DFT results

## Sc2TiO5 (Cmc21)
r²SCAN results
energy to create one oxygen vacancy on a crystal facet: 5.96 eV

## monoclinic Sr2MnMoO6, element: O, face: (0 0 1)
r²SCAN+U results
energy to create one oxygen vacancy on a crystal facet: 3.37 eV

## YFeW2O8 (No. 2), element: O, face: (1 0 1)
r²SCAN+U results
energy to create one oxygen vacancy on a crystal facet: 4.15 eV

## MnV2O5 (No. 63), element: O, face: (0 1 0)
r²SCAN+U results
energy to create one oxygen vacancy on a crystal facet: 3.42 eV

## Sc4In2O9 (No. 165)
r²SCAN results
energy to create one oxygen vacancy on a crystal facet: 3.80 eV

## wolframite-type FeWO4, element: O, u: W 0
r²SCAN+U with 0 eV on W results
energy to create one oxygen vacancy on a crystal facet: 5.30 eV

## MgMnSiO4 (No. 62)
r²SCAN+U results
energy to create one oxygen vacancy on a crystal facet: 5.52 eV

## α-V2O5, element: O
r²SCAN+U results
energy to create one oxygen vacancy on a crystal facet: 1.89 eV

## MgSb2O6 (P42/mnm)
r²SCAN results
energy to create one oxygen vacancy on a crystal facet: 1.26 eV

## double perovskite Ca2FeWO6
r²SCAN+U results
energy to create one oxygen vacancy on a crystal facet: 4.79 eV

## GdMo5O8 (No. 14)
r²SCAN+U results
energy to create one oxygen vacancy on a crystal facet: 3.59 eV

## Cu4Mo5O17 (No. 2)
r²SCAN results
energy to create one oxygen vacancy on a crystal facet: 3.64 eV

## Y2Mo4O15 (No. 14)
r²SCAN+U results
energy to create one oxygen vacancy on a crystal facet: 3.63 eV

## α-CdUO4
r²SCAN results
energy to create one oxygen vacancy on a crystal facet: 1.53 eV

## Fe3O4 (Imma)
r²SCAN+U results
energy to create one oxygen vacancy on a crystal facet: 3.31 eV

## CaAl2O(BO3)2 (R-3c)
r²SCAN results
energy to create one oxygen vacancy on a crystal facet: 5.85 eV